Computed values

formula & case & functional & remark & result \\
\hline
free-standing (110) slab of monoclinic (P21/c) Hf0.5Zr0.5O2 with 8 cation layers & Hf and Zr ordered on alternate planes, bare 1×2 slab & one-shot HSE06 on r2SCAN+rVV10 orbitals and geometries & not checked against measurements & surface energy σ (mean of both faces) 1.4 J/m^2; E − E(bulk monoclinic P21/c) 429.7 meV per cation; energy of the parent bulk crystal relative to the bulk monoclinic (P21/c) phase 0.1 meV per cation \\
a free-standing (-101) film of 8 cation layers cut from monoclinic (P21/c) HfO2 & in-plane lattice relaxed, with areas as cut, bare & LDA on r2SCAN+rVV10 geometries & not checked against measurements & surface energy σ (mean of both faces) 1.6 J/m^2; E − E(bulk monoclinic P21/c) 433.7 meV per cation; magnitude of the vacuum-level offset between the two faces 0.00 eV \\
free-standing (110) slab of cubic (Fm-3m) ZrO2 with 12 cation layers & adsorbate-free, no symmetry breaking allowed & r2SCAN on r2SCAN+rVV10 geometries & not checked against measurements; keeps its phase only while its symmetry is held & surface energy σ (mean of both faces) 1.5 J/m^2; E − E(bulk monoclinic P21/c) 453.8 meV per cation; magnitude of the vacuum-level offset between the two faces 0.00 eV \\